Calculated properties

- Ru₃CoAl₄ (I4/mmm), (100)-oriented surface, slab thickness = 4.2 Å: r2SCAN near-Fermi-level density of states (DOS, window half-width ≈ 0.2 eV) 0.685 states/eV per atom, spin polarization ratio near the Fermi energy -16.84 %, largest atomic spin magnetic moment 1.711 μ_B
- CaIr₂SiGe (I4mm), (100)-oriented surface, slab thickness = 6.2 Å: LDA near-Fermi-level density of states (DOS, window half-width ≈ 0.2 eV) 0.632 states/eV per atom
- Hf₂V₃Fe (P6₃/mmc), (101̄0)-oriented surface, slab thickness = 8.9 Å: r2SCAN near-Fermi-level density of states (DOS, window half-width ≈ 0.2 eV) 1.123 states/eV per atom
- Y3ZnGa3Ge2 (P-62m), (10-10) surface, 18.3 Å film: r2SCAN+SOC near-Fermi-level density of states (DOS, window half-width ≈ 0.2 eV) 0.333 states/eV per atom
- TiCu2Al (Fm-3m): r2SCAN near-Fermi-level density of states (DOS, window half-width ≈ 0.2 eV) 0.393 states/eV per atom, ⟨vF⟩ 5.392 10⁵ m/s
- Li₂CuSn₂ (I4₁/amd): PBEsol near-Fermi-level density of states (DOS, window half-width ≈ 0.2 eV) 0.273 states/eV per atom
- SrHfIr₂Al (I4̄m2), (100)-oriented surface, slab thickness = 8.5 Å: optB88-vdW near-Fermi-level density of states (DOS, window half-width ≈ 0.2 eV) 0.504 states/eV per atom
- Mn₃Co₂ (C2/c): LDA near-Fermi-level density of states (DOS, window half-width ≈ 0.2 eV) 1.344 states/eV per atom
- SrCuAsF (P4/nmm), (101)-oriented surface, slab thickness = 11.0 Å: MS1 near-Fermi-level density of states (DOS, window half-width ≈ 0.2 eV) 0.387 states/eV per atom
- AuAsTe (Cm), (010)-oriented surface, slab thickness = 8.0 Å: r2SCAN near-Fermi-level density of states (DOS, window half-width ≈ 0.2 eV) 0.321 states/eV per atom
- Ir2Co (C2/m), (100) surface, 18.6 Å film: r2SCAN near-Fermi-level density of states (DOS, window half-width ≈ 0.2 eV) 0.997 states/eV per atom, spin polarization ratio near the Fermi energy -9.07 %, largest atomic spin magnetic moment 2.130 μ_B
- YSc₂Al (P4mm), (110)-oriented surface, slab thickness = 11.7 Å: r2SCAN near-Fermi-level density of states (DOS, window half-width ≈ 0.2 eV) 1.264 states/eV per atom
- LaIr2Al3 (Cmcm), (110) surface, 18.5 Å film: HSE06 near-Fermi-level density of states (DOS, window half-width ≈ 0.2 eV) 0.403 states/eV per atom
- YCuBC (P4/nmm), (100)-oriented surface, slab thickness = 7.1 Å: HSE06 near-Fermi-level density of states (DOS, window half-width ≈ 0.2 eV) 0.293 states/eV per atom
- MnPt3Cu (Cmcm), (110) surface, 7.6 Å film: AM05 (remark: not the ground state) near-Fermi-level density of states (DOS, window half-width ≈ 0.2 eV) 0.848 states/eV per atom, spin polarization ratio near the Fermi energy 20.00 %, largest atomic spin magnetic moment 4.214 μ_B
- TiPd₄ (I4/m), (001)-oriented surface, slab thickness = 5.8 Å: r2SCAN near-Fermi-level density of states (DOS, window half-width ≈ 0.2 eV) 0.621 states/eV per atom
- VPd₅ (Cmmm), (100)-oriented surface, slab thickness = 3.8 Å: optPBE-vdW near-Fermi-level density of states (DOS, window half-width ≈ 0.2 eV) 1.070 states/eV per atom, spin polarization ratio near the Fermi energy 50.99 %, largest atomic spin magnetic moment 0.931 μ_B
- Co₂Pt₃ (I4/mmm), (110)-oriented surface, slab thickness = 5.7 Å: r2SCAN near-Fermi-level density of states (DOS, window half-width ≈ 0.2 eV) 0.798 states/eV per atom, spin polarization ratio near the Fermi energy -51.30 %, largest atomic spin magnetic moment 2.276 μ_B
- Ti₄TaRu (C2/m): vdW-DF3-opt1 near-Fermi-level density of states (DOS, window half-width ≈ 0.2 eV) 1.206 states/eV per atom
- HfNbNiSi₂ (C2/m), (010)-oriented surface, slab thickness = 3.8 Å: r2SCAN+rVV10 near-Fermi-level density of states (DOS, window half-width ≈ 0.2 eV) 0.495 states/eV per atom
- D022 NbAl₃, (100)-oriented surface, slab thickness = 5.7 Å: rev-vdW-DF2 near-Fermi-level density of states (DOS, window half-width ≈ 0.2 eV) 0.698 states/eV per atom
- SrPt₂CuGa (I4̄m2), (100)-oriented surface, slab thickness = 6.3 Å: r2SCAN (remark: doubtful) near-Fermi-level density of states (DOS, window half-width ≈ 0.2 eV) 0.351 states/eV per atom
- RuNi (P3m1): r2SCAN near-Fermi-level density of states (DOS, window half-width ≈ 0.2 eV) 1.197 states/eV per atom
- Ir₂Pt (P3̄m1), (0001)-oriented surface, slab thickness = 20.0 Å: PBEsol near-Fermi-level density of states (DOS, window half-width ≈ 0.2 eV) 1.297 states/eV per atom
- Ta₂Nb (P3̄m1), (101̄0)-oriented surface, slab thickness = 8.0 Å: WC near-Fermi-level density of states (DOS, window half-width ≈ 0.2 eV) 1.504 states/eV per atom
- 1T-NbTe2 (P-3m1), sheet, 1 layer: HSE06+D3(BJ) near-Fermi-level density of states (DOS, window half-width ≈ 0.2 eV) 0.613 states/eV per atom
- V₅Sn (Cmmm), (100)-oriented surface, slab thickness = 6.5 Å: LDA near-Fermi-level density of states (DOS, window half-width ≈ 0.2 eV) 1.334 states/eV per atom
- Ge₉C (R3m): vdW-DF3-opt2 near-Fermi-level density of states (DOS, window half-width ≈ 0.2 eV) 0.079 states/eV per atom
- Pd₃Se (Cmcm), (110)-oriented surface, slab thickness = 9.1 Å: HSE06 near-Fermi-level density of states (DOS, window half-width ≈ 0.2 eV) 0.329 states/eV per atom
- ZnAl (P4/mmm): PBEsol near-Fermi-level density of states (DOS, window half-width ≈ 0.2 eV) 0.313 states/eV per atom, ⟨vF⟩ 15.56 10⁵ m/s
- Ag₂In, (101)-oriented film, approximately 8 Å thick, {610} in cubic notation, with gold replacing the outermost indium: HSE06 near-Fermi-level density of states (DOS, window half-width ≈ 0.2 eV) 0.272 states/eV per atom
- FeZn (P4/mmm), (110)-oriented surface, slab thickness = 5.4 Å: r2SCAN near-Fermi-level density of states (DOS, window half-width ≈ 0.2 eV) 0.772 states/eV per atom, spin polarization ratio near the Fermi energy -52.66 %, largest atomic spin magnetic moment 2.907 μ_B